Calculated properties

Within scalar-relativistic LDA, an isolated pair of neutral Te atoms (lowest electronic state found, head-on collision, by centre-of-mass energy) (remark: not checked against measurements) is found to have a r_min at 1000 eV of 0.741 Å and a r_min at 3000 eV of 0.533 Å.

a single gas-phase pair of neutral Y and Cs atoms (lowest state identified, atoms colliding head-on, vs. initial relative kinetic energy) was studied in scalar-relativistic PBE0 (remark: not checked against measurements), where its r_min at 1000 eV equals 0.707 Å and its r_min at 3000 eV equals 0.502 Å.